Simulation summary

crystal  symmetry  system  method  result
4H-carborundum  -  Al_Si–B_Si, 4H polytype, charge -1, spin 1/2, on the hexagonal site of Si and the quasi-cubic site of Si, about Cs symmetry, nucleus: C with 3 Si at 1.86 Å, with the most spin  HSE  isotropic ¹³C hyperfine coupling constant 88.5 MHz; ¹³C anisotropic hyperfine parameter b (A∥ = a + 2b) 55.3 MHz; atomic spin population (Voronoi partitioning) 0.622 electrons; site-projected net spin of s character (PAW sphere) 0.023 electrons; p-orbital spin population in the atom's PAW sphere 0.314 electrons
carbon  Fd-3m, no. 227  Be_C–S_C, charge -1, spin 1/2, about Cs symmetry, nucleus: C with 3 C at 1.51 to 1.55 Å and 1 S at 1.70 Å, 1.7 Å from the atom with the most spin, mean of 2 alike  PBEsol on HSE06 geometries  isotropic ¹³C hyperfine coupling constant 57.4 MHz; ¹³C anisotropic hyperfine parameter b (A∥ = a + 2b) 3.17 MHz; atomic spin population (Voronoi partitioning) 0.044 electrons